Computed values

* CsB3S5 (space group P1): DFT (PBEsol) directionally averaged hole effective mass (harmonic mean) 1.818 m₀, G_VRH 9.75 GPa, modulus of elasticity (Hill average) 25.40 GPa, isotropic Poisson ratio (VRH) 0.303, longitudinal wave velocity of the polycrystalline aggregate 3.635 km/s